{"formula": "a-InGaO (In:Ga = 2:1)", "case": "O atom (bonded to 4 In at 2.11 to 2.28 Å), non-defective cell, melt-quench realization 6", "xc": "HSE06 on r2SCAN geometries", "remark": "such values missed their lab check; a learned potential made the glass; the sign means little, as η is near 1", "¹⁷O C_Q [MHz]": -2.08}
{"formula": "a-InGaO (In:Ga = 1:2)", "case": "O atom (bonded to 1 In and 2 Ga; 3.23 Å from the defect) at interstitial H (charge -1; as H on metal; nearest metals Ga at 1.7 Å, In at 1.9 Å, In at 2.4 Å, Ga at 2.9 Å and Ga at 3.4 Å)", "xc": "LAK on r2SCAN geometries", "remark": "such values missed their lab check; a learned potential made the glass; usually not the lowest form at this charge", "¹⁷O C_Q [MHz]": 4.96}
{"formula": "In2O3 with an amorphous structure", "case": "O atom (bonded to 4 In; 3.77 Å from the defect) at an O vacancy (charge +2; the missing O was bonded to 3 In; nearest metals In at 2.1 Å, In at 2.2 Å, In at 2.4 Å, In at 2.8 Å and In at 3.3 Å)", "xc": "HSE06 on r2SCAN geometries", "remark": "such values missed their lab check; a learned potential made the glass", "¹⁷O C_Q [MHz]": -1.42}
{"formula": "a-InGaZnO (In:Ga:Zn = 1:3:6)", "case": "O atom (bonded to 1 In and 2 Zn at 1.87 to 2.22 Å), non-defective cell, melt-quench realization 5", "xc": "r2SCAN meta-GGA", "remark": "such values missed their lab check; a learned potential made the glass", "¹⁷O C_Q [MHz]": 1.85, "quadrupolar asymmetry parameter ηQ": 0.72}
{"formula": "amorphous In-Ga oxide (In:Ga = 1:5)", "case": "O atom (bonded to 2 In and 1 Ga at 1.85 to 2.36 Å), defect-free, quenched sample 8", "xc": "HSE06 on r2SCAN geometries", "remark": "such values missed their lab check; a learned potential made the glass", "¹⁷O C_Q [MHz]": 4.81}
{"formula": "a-InGaZnO (In:Ga:Zn = 3:1:1)", "case": "O atom (bonded to 4 In; 2.86 Å from the defect) at interstitial H (charge +1; as a hydroxyl; nearest metals In at 2.3 Å, In at 2.6 Å, In at 2.7 Å, In at 2.9 Å and In at 3.3 Å)", "xc": "LAK on r2SCAN geometries", "remark": "such values missed their lab check; a learned potential made the glass; includes a lasting rearrangement of the glass; the sign means little, as η is near 1", "¹⁷O C_Q [MHz]": 2.01}
{"formula": "amorphous In-Zn oxide (In:Zn = 2:1)", "case": "O atom (bonded to 3 In and 1 Zn; 2.88 Å from the defect) at an O vacancy holding one H (charge +1; as H on metal; the missing O was bonded to 2 In and 2 Zn; nearest metals Zn at 2.2 Å, Zn at 2.3 Å, In at 2.3 Å, In at 2.6 Å and In at 3.0 Å)", "xc": "HSE06 on r2SCAN geometries", "remark": "such values missed their lab check; a learned potential made the glass", "¹⁷O C_Q [MHz]": -3.90}
{"formula": "a-InGaZnO (In:Ga:Zn = 1:3:2)", "case": "O atom (bonded to 2 Ga and 1 Zn; 3.59 Å from the defect) at interstitial H (charge -1; as a hydroxyl; nearest metals Ga at 2.4 Å, Ga at 2.7 Å, Ga at 2.7 Å, In at 2.7 Å and In at 2.8 Å)", "xc": "LAK on r2SCAN geometries", "remark": "such values missed their lab check; a learned potential made the glass; metals trap two of the electrons, and in HSE06 such forms are almost never as stable as charge +1", "¹⁷O C_Q [MHz]": 4.97}
{"formula": "a-InGaO (In:Ga = 3:1)", "case": "O atom (bonded to 4 In; 2.83 Å from the defect) at an O vacancy (charge +2; the missing O was bonded to 3 In and 1 Ga; nearest metals In at 2.2 Å, Ga at 2.2 Å, In at 2.3 Å, In at 2.5 Å and In at 3.3 Å)", "xc": "HSE06 on r2SCAN geometries", "remark": "such values missed their lab check; a learned potential made the glass; the structure isn't a minimum in HSE06", "¹⁷O C_Q [MHz]": 2.31}
{"formula": "a-InGaZnO (In:Ga:Zn = 1:1:2)", "case": "O atom (bonded to 1 In, 1 Ga and 2 Zn; 2.43 Å from the defect) at interstitial H (charge -1; as H on metal; nearest metals Ga at 1.7 Å, In at 1.9 Å, Zn at 2.8 Å, Zn at 2.9 Å and Zn at 3.2 Å)", "xc": "HSE06 on r2SCAN geometries", "remark": "such values missed their lab check; a learned potential made the glass; usually not the lowest form at this charge", "¹⁷O C_Q [MHz]": 2.62}
{"formula": "a-GaZnO (Ga:Zn = 5:1)", "case": "O atom (bonded to 3 Ga at 1.80 to 2.01 Å) (the lower in coupling of 2 such), non-defective cell, melt-quench realization 6", "xc": "r2SCAN meta-GGA", "remark": "such values missed their lab check; a learned potential made the glass", "¹⁷O C_Q [MHz]": 4.25, "quadrupolar asymmetry parameter ηQ": 0.59}
{"formula": "a-InZnO (In:Zn = 1:2)", "case": "O atom (bonded to 1 In and 3 Zn; 3.85 Å from the defect) at an O vacancy holding one H (charge -1; as H on metal; the missing O was bonded to 2 In and 2 Zn; nearest metals In at 1.9 Å, Zn at 2.1 Å, Zn at 2.1 Å, In at 2.2 Å and Zn at 3.5 Å)", "xc": "r2SCAN meta-GGA", "remark": "such values missed their lab check; a learned potential made the glass; it may ionize in a larger cell; metals trap two of the electrons, and in HSE06 such forms are almost never as stable as charge +1", "¹⁷O C_Q [MHz]": -0.88, "quadrupolar asymmetry parameter ηQ": 0.57}
{"formula": "a-InZnO (In:Zn = 5:1)", "case": "O atom (bonded to 3 In at 2.06 to 2.08 Å), non-defective cell, melt-quench realization 6", "xc": "HSE06 on r2SCAN geometries", "remark": "such values missed their lab check; a learned potential made the glass", "¹⁷O C_Q [MHz]": 2.62}
{"formula": "a-InGaZnO (In:Ga:Zn = 1:4:1)", "case": "O atom (bonded to 1 In, 1 Ga and 1 Zn at 1.83 to 2.05 Å), non-defective cell, melt-quench realization 5", "xc": "r2SCAN meta-GGA", "remark": "such values missed their lab check; a learned potential made the glass", "¹⁷O C_Q [MHz]": 3.91, "quadrupolar asymmetry parameter ηQ": 0.51}
{"formula": "Ga2O3 with an amorphous structure", "case": "O atom (bonded to 3 Ga; 3.62 Å from the defect) at an O vacancy (charge 0; the missing O was bonded to 3 Ga; nearest metals Ga at 1.4 Å, Ga at 1.7 Å, Ga at 2.3 Å, Ga at 3.3 Å and Ga at 3.4 Å)", "xc": "r2SCAN meta-GGA", "remark": "such values missed their lab check; a learned potential made the glass; includes a lasting rearrangement of the glass", "¹⁷O C_Q [MHz]": 5.64, "quadrupolar asymmetry parameter ηQ": 0.30}
{"formula": "a-InZnO (In:Zn = 1:5)", "case": "O atom (bonded to 1 In and 2 Zn; 2.76 Å from the defect) at interstitial H (charge +1; as a hydroxyl; nearest metals Zn at 2.4 Å, Zn at 2.4 Å, Zn at 2.6 Å, Zn at 2.6 Å and In at 2.7 Å)", "xc": "r2SCAN meta-GGA", "remark": "such values missed their lab check; a learned potential made the glass", "¹⁷O C_Q [MHz]": 3.00, "quadrupolar asymmetry parameter ηQ": 0.75}
{"formula": "a-InGaZnO (In:Ga:Zn = 2:3:1)", "case": "O atom (bonded to 3 In and 1 Zn; 2.91 Å from the defect) at interstitial H (charge -1; as H on metal; nearest metals In at 1.9 Å, In at 2.0 Å, Ga at 2.7 Å, In at 3.1 Å and Zn at 3.2 Å)", "xc": "HSE06 on r2SCAN geometries", "remark": "such values missed their lab check; a learned potential made the glass; usually not the lowest form at this charge; includes a lasting rearrangement of the glass", "¹⁷O C_Q [MHz]": 3.68}
{"formula": "amorphous Ga-Zn oxide (Ga:Zn = 1:5)", "case": "O atom (bonded to 4 Zn; 2.71 Å from the defect) at an O vacancy with one H 2.8 Å away (charge -1; as H on metal; the missing O was bonded to 1 Ga and 2 Zn; the metals nearest to the vacant site are Zn at 1.5 Å, Ga at 1.6 Å, Zn at 1.9 Å, Zn at 3.2 Å and Zn at 3.5 Å)", "xc": "LAK on r2SCAN geometries", "remark": "such values missed their lab check; a learned potential made the glass; metals trap two of the electrons, and in HSE06 such forms are almost never as stable as charge +1", "¹⁷O C_Q [MHz]": 3.12}
{"formula": "a-InGaZnO (In:Ga:Zn = 2:1:2)", "case": "O atom (bonded to 2 In and 2 Zn; 3.59 Å from the defect) at an O vacancy (charge +2; the missing O was bonded to 2 In and 1 Zn; nearest metals In at 1.7 Å, In at 2.4 Å, Zn at 2.8 Å, Ga at 3.1 Å and Zn at 3.5 Å)", "xc": "LAK on r2SCAN geometries", "remark": "such values missed their lab check; a learned potential made the glass; the sign means little, as η is near 1", "¹⁷O C_Q [MHz]": 2.81}
{"formula": "amorphous In-Ga-Zn oxide (In:Ga:Zn = 3:2:1)", "case": "O atom (bonded to 1 In and 2 Ga; 3.27 Å from the defect) at an O vacancy holding one H (charge -1; as H on metal; the missing O was bonded to 4 In; nearest metals In at 1.9 Å, In at 2.1 Å, In at 2.4 Å, In at 2.9 Å and Ga at 3.5 Å)", "xc": "LAK on r2SCAN geometries", "remark": "such values missed their lab check; a learned potential made the glass; it may ionize in a larger cell; metals trap two of the electrons, and in HSE06 such forms are almost never as stable as charge +1", "¹⁷O C_Q [MHz]": 3.52}
{"formula": "a-InGaZnO (In:Ga:Zn = 1:2:1)", "case": "O atom (bonded to 3 Ga; 3.58 Å from the defect) at an O vacancy (charge 0; the missing O was bonded to 1 In and 2 Zn; nearest metals Zn at 1.6 Å, In at 1.6 Å, Zn at 1.9 Å, Ga at 3.4 Å and Ga at 3.6 Å)", "xc": "LAK on r2SCAN geometries", "remark": "such values missed their lab check; a learned potential made the glass", "¹⁷O C_Q [MHz]": 4.01}
{"formula": "a-GaZnO (Ga:Zn = 1:1)", "case": "O atom (neighbours Ga at 1.88 Å (which has 4 O), Zn at 1.91 Å (4 O), Zn at 1.94 Å (4 O), Zn at 2.35 Å (4 O); 2.41 Å from the defect) at interstitial H (charge -1; as H on metal; nearest metals Zn at 1.7 Å, Ga at 1.8 Å, Zn at 2.6 Å, Ga at 2.7 Å and Zn at 2.7 Å)", "xc": "LAK on r2SCAN geometries", "remark": "such values missed their lab check; a learned potential made the glass; usually not the lowest form at this charge", "¹⁷O C_Q [MHz]": 3.29, "quadrupolar asymmetry parameter ηQ": 0.46}
{"formula": "a-InZnO (In:Zn = 1:1)", "case": "O atom (bonded to 4 In; 2.95 Å from the defect) at interstitial H (charge -1; as H on metal; nearest metals In at 1.9 Å, Zn at 2.0 Å, In at 2.2 Å, In at 3.0 Å and In at 3.4 Å)", "xc": "r2SCAN meta-GGA", "remark": "such values missed their lab check; a learned potential made the glass; usually not the lowest form at this charge; includes a lasting rearrangement of the glass", "¹⁷O C_Q [MHz]": 1.90, "quadrupolar asymmetry parameter ηQ": 0.44}
{"formula": "a-InGaO (In:Ga = 1:1)", "case": "O atom (bonded to 2 In and 1 Ga at 1.81 to 2.17 Å), non-defective cell, melt-quench realization 6", "xc": "r2SCAN meta-GGA", "remark": "such values missed their lab check; a learned potential made the glass", "¹⁷O C_Q [MHz]": 4.66, "quadrupolar asymmetry parameter ηQ": 0.71}
{"formula": "a-InGaZnO (In:Ga:Zn = 2:1:3)", "case": "O atom (bonded to 1 In and 2 Zn; 3.48 Å from the defect) at an O vacancy holding one H (charge +1; as H on metal; the missing O was bonded to 3 In; nearest metals In at 2.1 Å, In at 2.2 Å, In at 2.6 Å, Ga at 2.7 Å and Ga at 3.2 Å)", "xc": "r2SCAN meta-GGA", "remark": "such values missed their lab check; a learned potential made the glass", "¹⁷O C_Q [MHz]": 3.87, "quadrupolar asymmetry parameter ηQ": 0.53}
{"formula": "a-GaZnO (Ga:Zn = 1:2)", "case": "O atom (neighbours Zn at 1.86 Å (which has 2 O), Zn at 1.90 Å (4 O), Zn at 2.05 Å (4 O), Zn at 2.10 Å (4 O); 2.67 Å from the defect) at an O vacancy (charge 0; the missing O was bonded to 1 Ga and 3 Zn; nearest metals Zn at 1.4 Å, Ga at 1.7 Å, Zn at 2.5 Å, Zn at 2.7 Å and Zn at 2.8 Å)", "xc": "r2SCAN meta-GGA", "remark": "such values missed their lab check; a learned potential made the glass", "¹⁷O C_Q [MHz]": -2.59, "quadrupolar asymmetry parameter ηQ": 0.65}
{"formula": "a-InGaZnO (In:Ga:Zn = 3:1:2)", "case": "O atom (bonded to 3 In; 3.71 Å from the defect) at an O vacancy with one H 2.0 Å away (charge -1; as H on metal; the missing O was bonded to 3 In; the metals nearest to the vacant site are In at 1.7 Å, In at 1.7 Å, In at 2.2 Å, Ga at 3.6 Å and Ga at 3.6 Å)", "xc": "LAK on r2SCAN geometries", "remark": "such values missed their lab check; a learned potential made the glass; metals trap two of the electrons, and in HSE06 such forms are almost never as stable as charge +1", "¹⁷O C_Q [MHz]": 3.57}
{"formula": "a-InGaZnO (In:Ga:Zn = 4:1:1)", "case": "O atom (bonded to 1 In, 1 Ga and 2 Zn; 3.09 Å from the defect) at an O vacancy (charge 0; the missing O was bonded to 2 In, 1 Ga and 1 Zn; nearest metals Zn at 1.7 Å, Ga at 1.7 Å, In at 2.4 Å, In at 2.4 Å and Ga at 3.3 Å)", "xc": "LAK on r2SCAN geometries", "remark": "such values missed their lab check; a learned potential made the glass", "¹⁷O C_Q [MHz]": 2.81}
{"formula": "low-density a-InGaZnO4 model with ρ = 4.75 g·cm⁻³", "case": "O atom (bonded to 1 Ga and 2 Zn; 3.59 Å from the defect) at an O vacancy (charge 0; the missing O was bonded to 2 In and 1 Ga; nearest metals In at 1.5 Å, Ga at 1.7 Å, Zn at 2.5 Å, In at 2.7 Å and Ga at 3.0 Å)", "xc": "r2SCAN meta-GGA", "remark": "such values missed their lab check; a learned potential made the glass; includes a lasting rearrangement of the glass; the sign means little, as η is near 1", "¹⁷O C_Q [MHz]": 4.76, "quadrupolar asymmetry parameter ηQ": 0.90}
{"formula": "amorphous In-Ga-Zn oxide (In:Ga:Zn = 5:1:6)", "case": "O atom (bonded to 1 In and 3 Zn; 3.76 Å from the defect) at an O vacancy (charge 0; the missing O was bonded to 2 In and 2 Zn; nearest metals In at 1.7 Å, Zn at 1.7 Å, In at 2.4 Å, Zn at 2.7 Å and Zn at 3.1 Å)", "xc": "HSE06 on r2SCAN geometries", "remark": "such values missed their lab check; a learned potential made the glass", "¹⁷O C_Q [MHz]": -1.43}
{"formula": "a-GaZnO (Ga:Zn = 2:1)", "case": "O atom (neighbours Ga at 1.88 Å (which has 4 O), Ga at 1.91 Å (4 O), Ga at 1.91 Å (4 O); 2.65 Å from the defect) at interstitial H (charge -1; as H on metal; nearest metals Zn at 1.7 Å, Zn at 1.7 Å, Ga at 2.5 Å, Ga at 3.1 Å and Ga at 3.3 Å)", "xc": "LAK on r2SCAN geometries", "remark": "such values missed their lab check; a learned potential made the glass; usually not the lowest form at this charge; includes a lasting rearrangement of the glass", "¹⁷O C_Q [MHz]": 5.97, "quadrupolar asymmetry parameter ηQ": 0.31}